According to r2SCAN+rVV10, AgHg2NpO6 in P-1 has a number of 4d electrons per silver atom in filled states of 9.7, a silver 4d band centre (filled states only, valence band top at zero) of -2.40 eV, a number of 5d electrons per mercury atom in filled states of 9.7, a mercury 5d band centre (filled states only, valence band top at zero) of -6.46 eV, a number of 6d electrons per neptunium atom in filled states of 1.8 and a neptunium 6d band centre (filled states only, valence band top at zero) of -4.75 eV. At the r2SCAN level, Y2CuAu3Ga4 in P-4m2 shows a hyperbolic spectral bandwidth Δ(ħω) of 0.00 eV and an average interband dielectric loss factor ε″ over the 800–2500 nm band of 27.